We ran DFT (PBEsol) on tetragonal CrNbCN in No. 123 (+0.8% biaxial strain in the (001) plane) and found that its computed bandgap is 0.00 eV.
We ran BLYP on trigonal RbLiSnF$_6$ in No. 149 and found that its mean atomic volume is 18.3 Å³/atom.